Formula; Space group; System; Functional; Remark; Result
Mg2Pt3Si; R-3m, #166; -; PBEsol; doubtful: the average over energy may be far from the value at the Fermi level itself, and can even change the other way; electronic DOS in a window of about ±0.4 eV centered on the Fermi energy 0.262 states/eV per atom
HfTa4VC4; P2/m, #10; neutral vacancy on the carbon sublattice (next to 2 Hf, 3 Ta and 1 V), 30 atoms per supercell; PBEsol; doubtful: it relaxed to a cell whose proportions differ from the given one's by over 8%; electronic DOS in a window of about ±0.4 eV centered on the Fermi energy 0.398 states/eV per atom
Lu6IrTe2; P-62m, #189; -; PBEsol; -; "electronic DOS in a window of about ±0.4 eV centered on the Fermi energy 0.855 states/eV per atom; highest Γ-point phonon frequency of the simulation cell 139.5 1/cm"
Ti2W2AlC3; P63mc, #186; -; PBEsol; -; electronic DOS in a window of about ±0.4 eV centered on the Fermi energy 0.281 states/eV per atom
SrAu4Zn6; P-6m2, #187; -; r²SCAN+D3(BJ)-ATM; -; electronic DOS in a window of about ±0.4 eV centered on the Fermi energy 0.349 states/eV per atom
Pd6NiAg; P4/mmm, #123; neutral vacancy on the silver sublattice, 32 atoms per supercell; HSE06; -; "electronic DOS in a window of about ±0.4 eV centered on the Fermi energy 0.461 states/eV per atom; spin polarization near the Fermi level -53.18 %; total spin magnetic moment of the cell 13.43 Bohr magnetons; maximum local spin moment 1.495 Bohr magnetons"
CoZnSb; F-43m, #216; neutral interstitial antimony, 24 atoms per supercell; MS-PBEl; -; electronic DOS in a window of about ±0.4 eV centered on the Fermi energy 0.559 states/eV per atom
ordered Zr0.5Ti0.5Se2; P2/m, #10; -; LDA; -; electronic DOS in a window of about ±0.4 eV centered on the Fermi energy 0.292 states/eV per atom
Ca3Ni2Ga3; P21/m; -; r²SCAN+SOC; -; electronic DOS in a window of about ±0.4 eV centered on the Fermi energy 0.585 states/eV per atom
V6CrGa; Pm-3, #200; indium dopant on a gallium site, sublattice concentration 1/4; r2SCAN; -; electronic DOS in a window of about ±0.4 eV centered on the Fermi energy 1.041 states/eV per atom
Sc6PtBi2; P31m, #157; neutral interstitial platinum, 27 atoms per supercell; HSE06; -; electronic DOS in a window of about ±0.4 eV centered on the Fermi energy 0.663 states/eV per atom
La2PdCu3Al4; C222; Ag substituting for Cu (4-fold site), 1 in 9; HSE06; -; electronic DOS in a window of about ±0.4 eV centered on the Fermi energy 0.534 states/eV per atom
WPt6Cu; P4/mmm; Ni substituting for Cu, 1 in 4; HSE06; -; "electronic DOS in a window of about ±0.4 eV centered on the Fermi energy 0.463 states/eV per atom; spin polarization near the Fermi level -4.94 %; total spin magnetic moment of the cell 1.225 Bohr magnetons; maximum local spin moment 1.003 Bohr magnetons"
B2 IrAl; Pm-3m; Pt substituting for Al, 1 in 16; LAK; -; electronic DOS in a window of about ±0.4 eV centered on the Fermi energy 0.225 states/eV per atom
Co5Ag3; P3m1, #156; -; LDA; -; "electronic DOS in a window of about ±0.4 eV centered on the Fermi energy 1.000 states/eV per atom; spin polarization near the Fermi level -63.40 %; maximum local spin moment 1.704 Bohr magnetons"
ordered PtS0.75Te1.25; P3m1, #156; selenium dopant on a tellurium site (site 2 of 5), sublattice concentration 1/20; HSE06+D3(BJ); -; electronic DOS in a window of about ±0.4 eV centered on the Fermi energy 0.242 states/eV per atom
Mn4Ni5PdCu2; I4mm; -; PBEsol; -; "electronic DOS in a window of about ±0.4 eV centered on the Fermi energy 0.670 states/eV per atom; spin polarization near the Fermi level -0.25 %; maximum local spin moment 3.374 Bohr magnetons; mixing enthalpy with respect to P4/mmm Mn2Pd3Cu and P4/mmm Mn2Ni3Cu 21.48 meV atom⁻¹"
Hf3Ta2NbC6; P-1, #2; neutral vacancy on the tantalum sublattice, 24 atoms per supercell; r²SCAN+D3(BJ)-ATM; -; electronic DOS in a window of about ±0.4 eV centered on the Fermi energy 0.226 states/eV per atom
Ni2Ge; P-62m, #189; neutral vacancy on the nickel sublattice (12-fold site), 27 atoms per supercell; SCAN+rVV10; -; electronic DOS in a window of about ±0.4 eV centered on the Fermi energy 0.445 states/eV per atom
TaW3S4Se4; Cm, #8; chlorine dopant on a selenium site (site 4 of 4), sublattice concentration 1/8; GFN1-xTB (tight binding); -; electronic DOS in a window of about ±0.4 eV centered on the Fermi energy 0.287 states/eV per atom
Ti2NbAl9; Immm; neutral Al vacancy (site 3 of 4), 36-atom cell; HSEsol; -; electronic DOS in a window of about ±0.4 eV centered on the Fermi energy 0.332 states/eV per atom
SrPd4Si2; P42/mnm; -; HSE06; -; electronic DOS in a window of about ±0.4 eV centered on the Fermi energy 0.378 states/eV per atom
Y3Zn2Ga4; C2/m; In substituting for Ga (next to 2 Ga and 1 Zn), 1 in 12; PBEsol; -; electronic DOS in a window of about ±0.4 eV centered on the Fermi energy 0.498 states/eV per atom
Hf4NiGe4; C2/m; -; r²SCAN+rVV10+SOC; -; electronic DOS in a window of about ±0.4 eV centered on the Fermi energy 0.426 states/eV per atom